First-principles data

gas-phase reaction AlBr3 + H2O → AlBr2(OH) + HBr by PBE0-D3(BJ) -> magnitude of the imaginary frequency at the transition state 109 cm-1, TS O-H bond distance (cleaving bond) 1.970 angstrom, TS Al-Br bond distance (cleaving bond) 2.683 angstrom, forming Br-H bond length in the transition state 1.448 angstrom, forming Al-O bond length in the transition state 1.718 angstrom
gas-phase reaction WOCl4 + H2 → W(O)HCl3 + HCl by PBE0-D3(BJ) -> magnitude of the imaginary frequency at the transition state 280 cm-1, R(H-H) at the transition state, bond breaking 1.034 angstrom, TS W-Cl bond distance (cleaving bond) 2.668 angstrom, forming Cl-H bond length in the transition state 1.485 angstrom, forming W-H bond length in the transition state 1.789 angstrom
gas-phase reaction SnH3(OiPr) → SnH4 + Me2CO by PBE0-D3(BJ) -> magnitude of the imaginary frequency at the transition state 793 cm-1, TS C-H bond distance (cleaving bond) 1.435 angstrom, TS Sn-O bond distance (cleaving bond) 2.315 angstrom, forming Sn-H bond length in the transition state 1.888 angstrom
gas-phase reaction PdCp(allyl) + H2 → PdCpH + propene by PBE0-D3(BJ) -> magnitude of the imaginary frequency at the transition state 925 cm-1, R(H-H) at the transition state, bond breaking 1.514 angstrom, TS Pd-C bond distance (cleaving bond) 2.158 angstrom, forming C-H bond length in the transition state 1.788 angstrom, forming Pd-H bond length in the transition state 1.566 angstrom
the gas-phase reaction BH2Br → BH + HBr by PBE0-D3(BJ) -> magnitude of the imaginary frequency at the transition state 402 cm-1, TS B-H bond distance (cleaving bond) 2.399 angstrom, TS B-Br bond distance (cleaving bond) 2.711 angstrom, forming Br-H bond length in the transition state 1.426 angstrom
the gas-phase reaction MoHF4 → MoF3 + HF by PBE0-D3(BJ) -> magnitude of the imaginary frequency at the transition state 1066 cm-1, TS Mo-H bond distance (cleaving bond) 1.786 angstrom, TS Mo-F bond distance (cleaving bond) 2.102 angstrom, forming F-H bond length in the transition state 1.183 angstrom
gas-phase reaction Si(NMe2)3(NiPr2) → SiH(NMe2)3 + iPrN=CMe2 by PBE0-D3(BJ) -> magnitude of the imaginary frequency at the transition state 495 cm-1, TS C-H bond distance (cleaving bond) 1.865 angstrom, TS Si-N bond distance (cleaving bond) 2.016 angstrom, forming Si-H bond length in the transition state 1.627 angstrom
gas-phase reaction In(OiPr)3 → InH(OiPr)2 + Me2CO by PBE0-D3(BJ) -> magnitude of the imaginary frequency at the transition state 741 cm-1, TS C-H bond distance (cleaving bond) 1.615 angstrom, TS In-O bond distance (cleaving bond) 2.187 angstrom, forming In-H bond length in the transition state 1.870 angstrom
the gas-phase reaction SeH(CF3) → Se + CHF3 by ωB97M-V -> magnitude of the imaginary frequency at the transition state 690 cm-1, TS Se-H bond distance (cleaving bond) 1.632 angstrom, TS Se-C bond distance (cleaving bond) 2.487 angstrom, forming C-H bond length in the transition state 1.239 angstrom
gas-phase reaction GeH3(OtBu) → GeH3(OH) + Me2C=CH2 by PBE0-D3(BJ) -> magnitude of the imaginary frequency at the transition state 1556 cm-1, TS C-H bond distance (cleaving bond) 1.291 angstrom, TS O-C bond distance (cleaving bond) 2.076 angstrom, forming O-H bond length in the transition state 1.345 angstrom
the gas-phase reaction Al(CH2CHCH2)(N(CH3)2)2 → Al(N(CH3)2) + CH3N(CH3)CH2CHCH2 by PBE0-D3(BJ) -> absolute value of the TS imaginary frequency 497 cm-1, stretched Al-C bond length in the TS geometry (bond breaking) 2.46 angstrom, stretched Al-N bond length in the TS geometry (bond breaking) 1.911 angstrom, C-N bond length in the transition state (forming bond) 1.907 angstrom
the gas-phase reaction Si(OMe)4 + H2S → Si(OMe)3(SH) + MeOH by PBE0-D3(BJ) -> magnitude of the imaginary frequency at the transition state 137 cm-1, TS S-H bond distance (cleaving bond) 1.866 angstrom, TS Si-O bond distance (cleaving bond) 1.796 angstrom, forming O-H bond length in the transition state 1.038 angstrom, forming Si-S bond length in the transition state 2.621 angstrom